Computed values

With r2SCAN + spin-orbit coupling, we obtain for n-type conduction in X1 phase Y₂SiO₅ a highest power factor over relaxation time (300 K) of 4.2 ×10¹⁰ W/(m K² s), a highest power factor over relaxation time (600 K) of 10 ×10¹⁰ W/(m K² s) and a highest power factor over relaxation time (900 K) of 15 ×10¹⁰ W/(m K² s).

With HSE06 + spin-orbit coupling, we obtain for holes in BaGaSnH [P3m1] a highest power factor over relaxation time (300 K) of 3.1 ×10¹⁰ W/(m K² s), a highest power factor over relaxation time (600 K) of 11 ×10¹⁰ W/(m K² s) and a highest power factor over relaxation time (900 K) of 27 ×10¹⁰ W/(m K² s).

Calculations on electrons in YBi(PO4)2 [I-4m2] with r2SCAN + spin-orbit coupling yield a highest power factor over relaxation time (with a coefficient of at least 100 microvolt per K, 300 K) of 11 ×10¹⁰ W/(m K² s).

With HSE06 + spin-orbit coupling, we obtain for hole-type charge carriers in TiGeO₄ [I4̄m2] a highest power factor over relaxation time (300 K) of 8.3 ×10¹⁰ W/(m K² s), a highest power factor over relaxation time (600 K) of 27 ×10¹⁰ W/(m K² s) and a highest power factor over relaxation time (900 K) of 45 ×10¹⁰ W/(m K² s).

With HSE06 + spin-orbit coupling, we obtain for electrons in Y2Ge2O7 [C2/m] a highest power factor over relaxation time (300 K) of 2.8 ×10¹⁰ W/(m K² s), a highest power factor over relaxation time (600 K) of 7.7 ×10¹⁰ W/(m K² s) and a highest power factor over relaxation time (900 K) of 14 ×10¹⁰ W/(m K² s).

With r2SCAN + spin-orbit coupling, we obtain for n-type conduction in Mg₂GaSbN₄ [Pmn2₁] a highest power factor over relaxation time (300 K) of 1.8 ×10¹⁰ W/(m K² s), a highest power factor over relaxation time (600 K) of 4.9 ×10¹⁰ W/(m K² s) and a highest power factor over relaxation time (900 K) of 8.9 ×10¹⁰ W/(m K² s).

With r2SCAN + spin-orbit coupling, we obtain for hole-type charge carriers in C₁₀H₂₆O₆P₂Sn [P1̄] a highest power factor over relaxation time (300 K) of 4.4 ×10¹⁰ W/(m K² s), a highest power factor over relaxation time (600 K) of 4.0 ×10¹⁰ W/(m K² s) and a highest power factor over relaxation time (900 K) of 3.2 ×10¹⁰ W/(m K² s).

Calculations on hole-type charge carriers in LiNbF₆ [R3̄] with r2SCAN + spin-orbit coupling (remark: The holes are so heavy that they may hop rather than move in bands, which the calculation assumes) yield a highest power factor over relaxation time (300 K) of 15 ×10¹⁰ W/(m K² s), a highest power factor over relaxation time (600 K) of 15 ×10¹⁰ W/(m K² s) and a highest power factor over relaxation time (900 K) of 14 ×10¹⁰ W/(m K² s).

Calculations on electrons in MgBeSe2 [I-42d] with r2SCAN + spin-orbit coupling yield a highest power factor over relaxation time (with a coefficient of at least 100 microvolt per K, 300 K) of 2.6 ×10¹⁰ W/(m K² s), a highest power factor over relaxation time (with a coefficient of at least 100 microvolt per K, 600 K) of 7.9 ×10¹⁰ W/(m K² s) and a highest power factor over relaxation time (with a coefficient of at least 100 microvolt per K, 900 K) of 39 ×10¹⁰ W/(m K² s).

With r2SCAN + spin-orbit coupling, we obtain for hole-type charge carriers in tarbuttite (Zn₂(PO₄)(OH)) a highest power factor over relaxation time (300 K) of 15 ×10¹⁰ W/(m K² s), a highest power factor over relaxation time (600 K) of 21 ×10¹⁰ W/(m K² s) and a highest power factor over relaxation time (900 K) of 23 ×10¹⁰ W/(m K² s).

Calculations on holes in Y2Te4O11 [C2/c] with r2SCAN + spin-orbit coupling yield a highest power factor over relaxation time (300 K) of 6.8 ×10¹⁰ W/(m K² s), a highest power factor over relaxation time (600 K) of 9.2 ×10¹⁰ W/(m K² s) and a highest power factor over relaxation time (900 K) of 11 ×10¹⁰ W/(m K² s).

With HSE06 + spin-orbit coupling, we obtain for electrons in Au7P10I [P-31m] a highest power factor over relaxation time (with a coefficient of at least 100 microvolt per K, 300 K) of 3.1 ×10¹⁰ W/(m K² s), a highest power factor over relaxation time (with a coefficient of at least 100 microvolt per K, 600 K) of 8.1 ×10¹⁰ W/(m K² s) and a highest power factor over relaxation time (with a coefficient of at least 100 microvolt per K, 900 K) of 28 ×10¹⁰ W/(m K² s).